DFT results

rev-vdW-DF2//r2SCAN+rVV10 gives the reaction Hf(NMe2)4 → Hf(NMe2)3* + NMe2* (Hf(NMe2)4 = tetrakis(dimethylamido)hafnium) at a full inhibitor layer of butanethiol (bound by BuSH → C4H9S* + H*; 0.8 per nm²) on bare noncrystalline HfO2 (1.19 nm² cell) (remark: not checked against measurements; an unconfirmed saddle; one patch of a glass that a learned potential made) an energy of the transition state with respect to the separated reactants of -1.51 eV, an E_a from the adsorbed state of 1.14 eV and a transition-state energy difference between the inhibited and uninhibited surfaces (inhibited − uninhibited, each at its best site) of 1.42 eV.
r2SCAN+rVV10 predicts that bis(cyclopentadienyl)dimethylhafnium adsorbed on clean (0001) facet of Co (0.84 nm² cell) has a molecular E_ads, negative for exothermic adsorption of -1.33 eV.
rev-vdW-DF2//r2SCAN+rVV10 predicts that the reaction O-H* + Hf(NMe2)4 → O-Hf(NMe2)3* + HNMe2 (Hf(NMe2)4 = tetrakis(dimethylamido)hafnium) at a full inhibitor layer of acetylacetone (enol) (bound by Hacac + OH* → C5H7O2* + H2O; 2.5 per nm²), less one molecule per cell, on disordered RuO2 layer on Ru(0001), with 3.8 OH per nm² (a model of ruthenium's native oxide) (1.57 nm² cell) (remark: not checked against measurements; an unconfirmed saddle; its electronic state is in doubt; one patch of a glass that a learned potential made; other bonds change too) has an energy of the transition state with respect to the separated reactants of -1.14 eV and a transition-state energy difference between the inhibited and uninhibited surfaces (inhibited − uninhibited, each at its best site) of 1.65 eV.
transition-state theory on optB88-vdW//r2SCAN+rVV10 gives the reaction Hf(MeCp)2Me(OMe) → Hf(MeCp)2(OMe)* + Me* (Hf(MeCp)2Me(OMe) = methoxo(methyl)bis(methylcyclopentadienyl)hafnium) at a full inhibitor layer of butanethiol (bound by BuSH → C4H9S* + ½ H2; 6.1 per nm²), less one molecule per cell, on clean (110) facet of W (1.48 nm² cell, gas at 10 Pa) (remark: not checked against measurements; from a constrained structure, not a true saddle; the final products' energy is unknown; the reference layer relaxed to a lower form; with estimated vibrations) a log₁₀ of the net reaction rate per surface site (s⁻¹) at 150 °C, side reactions ignored of -61.6, a log₁₀ of the net reaction rate per surface site (s⁻¹) at 250 °C, side reactions ignored of -50.8 and a log₁₀ of the net reaction rate per surface site (s⁻¹) at 350 °C, side reactions ignored of -43.5.
transition-state theory on rev-vdW-DF2//r2SCAN+rVV10 predicts that the reaction Mo(CO)6 → Mo(CO)6* (between the inhibitors) at a full inhibitor layer of (dimethylamino)trimethylsilane (bound by SiMe3(NMe2) → SiC5H14N* + ½ H2; 2.0 per nm²) on clean (110) facet of Mo (1.54 nm² cell, gas at 10 Pa) (remark: not checked against measurements; from a constrained structure, not a true saddle; its electronic state is in doubt; other bonds change too; the inhibitors move aside, over an unknown barrier; the top may be a constrained point on the way into the layer; with estimated vibrations) has a log₁₀ of the net reaction rate per surface site (s⁻¹) at 150 °C, side reactions ignored of -9.1, a log₁₀ of the net reaction rate per surface site (s⁻¹) at 250 °C, side reactions ignored of -8.0 and a log₁₀ of the net reaction rate per surface site (s⁻¹) at 350 °C, side reactions ignored of -7.2.
rev-vdW-DF2//r2SCAN+rVV10 gives the reaction Hf(MeCp)2Me2 → Hf(MeCp)2Me* + Me* (Hf(MeCp)2Me2 = dimethylbis(methylcyclopentadienyl)hafnium) on clean (001) surface of C54-TiSi2 (1.57 nm² cell) (remark: r2SCAN+rVV10 missed its lab check on barriers; its electronic state is in doubt; the saddle may be that of another motion; the slab has a lower form) an energy of the transition state with respect to the separated reactants of -1.17 eV.
transition-state theory on r2SCAN+rVV10 gives the reaction NH2* + HexSH → C6H13S* + NH3 (HexSH = hexanethiol) on a-Si3N4 with an areal density of 4.3 per nm² for NH2 and 4.3 per nm² for NH (1.16 nm² cell, gas at 10 Pa) (remark: this method missed its lab check on sticking probabilities; its edge-sharing tetrahedra may be unusually reactive; one patch of a glass that a learned potential made; the slab has a lower form) a log k_b (base 10, backward reaction, s⁻¹) at 250 °C of 1.1.
r2SCAN+rVV10 predicts that the reaction LaCp3 → C15H14La* + H* (by C-H scission, on the surface's metal atoms; LaCp3 = tris(cyclopentadienyl)lanthanum) on clean TiN (100) facet (1.16 nm² cell) has a transition-state Bader charge of the reacting C atom of -0.40 e and a transition-state Bader charge of the reacting H atom of -0.30 e.
r2SCAN+rVV10 gives the reaction MoO2(acac)2 → MoC10H14O5* + O* (MoO2(acac)2 = bis(acetylacetonato)dioxomolybdenum) on 2×1-reconstructed Si(100) with both atoms of each dimer terminated by one H apiece (2.36 nm² cell) (remark: other bonds change too) a length of the new O-Si bond in the product (shorter of two) of 1.70 Å and a length of the new O-Si bond in the product (longer of two) of 1.71 Å.
r2SCAN+rVV10 predicts that the reaction C6H15O3Si* → C6H14O3Si + H* at a full inhibitor layer of trimethoxy(propyl)silane (bound by Si(nPr)(OMe)3 → SiC6H15O3* + ½ H2; 1.9 per nm²) on bare Ru(0001) (1.57 nm² cell) has a d_TS(C–H) of the bond cleaved in the reaction of 1.55 Å, a d_TS(C–Ru) of the bond cleaved in the reaction of 2.13 Å, a shorter of the two scissile oxygen–ruthenium bond distances at the transition state of 2.30 Å, an oxygen–ruthenium distance in the transition state for the longer of the two such bonds broken in the reaction of 2.30 Å, a lower limit on the imaginary-mode wavenumber at the TS of 900 cm⁻¹ and a zero-point energy change from the reactant state to the transition state of -0.14 eV.
transition-state theory on rev-vdW-DF2//r2SCAN+rVV10 gives the reaction TiI4 → TiI3* + I* at a full inhibitor layer of aniline (bound by aniline → C6H6N* + ½ H2; 5.4 per nm²) on clean (111) facet of Cu (1.48 nm² cell, gas at 10 Pa) (remark: not checked against measurements; from a constrained structure, not a true saddle; its electronic state is in doubt; with estimated vibrations) an activation energy of the reaction from the adsorbed state, from the local Arrhenius slope at 400 °C of 4.20 eV, a log10 of the surface reaction rate constant relative to the adsorbed state, k in s⁻¹, T = 400 °C of -18.3 and a log10 of the reactive sticking coefficient at 400 °C of -33.4.
transition-state theory on HSE06-D3(BJ)//r2SCAN+rVV10 gives the reaction Ru(EtCp)* + H2 → RuH* + EtCpH on AlN(0001), with NH2 on three in four of the top Al atoms and NH3 on the rest, carrying the product of N-H* + Ru(EtCp)(NC4H4) → N-Ru(EtCp)* + pyrrole (1.00 nm² cell, gas at 10 Pa) (remark: not checked against measurements; a higher saddle may lie on the way; the polar slab has an unscreened field; the precursor's own reaction is doubtful; with estimated vibrations) a log10 of the surface reaction rate constant relative to the adsorbed state, k in s⁻¹, T = 250 °C of -2.2.
r2SCAN+rVV10 predicts that the reaction SiHCl3 → SiHCl2* + Cl* (with one of the surface's OH pulled off it and onto the Si, so that the unit has no bond to the surface) on amorphous Al2O3 film surface with an areal OH density of 7.2/nm² (1.11 nm² cell) (remark: not checked against measurements; a product has no bond to the surface, and might desorb; one patch of a glass that a learned potential made; other bonds change too; the slab has a lower form) has an adsorbed-product state energy with respect to the isolated reactants of -1.16 eV.
HSE06-D3(BJ)//r2SCAN+rVV10 predicts that the reaction Ge-H* + MoOCl4 → Ge-Cl* + MoHOCl3 on dimerized (100) face of Si0.5Ge0.5 (2×1 reconstruction, every dimer atom singly H-terminated) (1.22 nm² cell) (remark: r2SCAN+rVV10 missed its lab check on barriers; one random arrangement of the alloy) has an energy of the transition state with respect to the separated reactants of -0.22 eV.
r2SCAN+rVV10 predicts that the reaction MoOCl3* + H2 → MoHOCl2* + HCl on O-MoOCl3*-bearing amorphous WO3 surface (4.1 OH per nm², representing native WOx) formed by O-H* + MoOCl4 → O-MoOCl3* + HCl (1.46 nm² cell) (remark: not checked against measurements; one patch of a glass that a learned potential made; the precursor's own reaction is doubtful; the reference surface relaxed to a lower form) has an E_a from the adsorbed state of 1.32 eV, an energy of the transition state with respect to the separated reactants of 1.21 eV, an adsorbed-product state energy with respect to the isolated reactants of 0.78 eV, a ΔE, separated reactants → separated products of 1.12 eV and a desorption energy of the gaseous by-product of 0.35 eV.
rev-vdW-DF2//r2SCAN+rVV10 gives methoxo(methyl)bis(methylcyclopentadienyl)hafnium adsorbed on α-cristobalite SiO2(101) surface with a single-silanol density of 4.9 nm⁻² (1.63 nm² cell) (remark: not checked against measurements) a molecular E_ads, negative for exothermic adsorption of -1.00 eV.
optB88-vdW//r2SCAN+rVV10 predicts that the reaction MoCl5 → MoCl4* + Cl* at a full inhibitor layer of acetic acid (bound by AcOH + OH* → C2H3O2* + H2O; 4.1 per nm²), less one molecule per cell, on a-MoO3 surface (4.1 OH nm⁻²) representing the native oxide of molybdenum (1.46 nm² cell) (remark: not checked against measurements; from a constrained structure, not a true saddle; may be too low, as electrons probably enter the slab's coarsely sampled conduction band; one patch of a glass that a learned potential made; the reference layer relaxed to a lower form) has an E_a from the adsorbed state of 0.32 eV.